Computed values

r2SCAN+rVV10 run on tetragonal HfO2:Mg,Ta (P42/nmc, 3.12% Mg and 6.25% Ta relative to all cations), stress-free, Hf29Ta2MgO64 SQS supercell, one configuration (remark: the tetragonal cell is distorted, and is tetragonal only on average; the cell is held, and may deform if free) finished: mean BEC of Ta = 6.16 e, mean BEC of Hf = 5.26 e, mean BEC of Mg = 2.29 e, mean BEC of O = -2.61 e